r2SCAN+rVV10 gives an S atom (bonded to 3 Co of the surface) of reacted H2S (split into S (on Co) and 2 × H (on Co)) on uncovered (0001) face of cobalt (at a coverage of 1.19/nm²) (remark: other products may be lower) a shortest S–Co_surf bond distance of 2.14 angstrom, a longest adsorbate–surface S–Co bond of 2.21 angstrom and a vertical distance above the highest heavy atom of the adsorbate-free surface of 1.8 angstrom.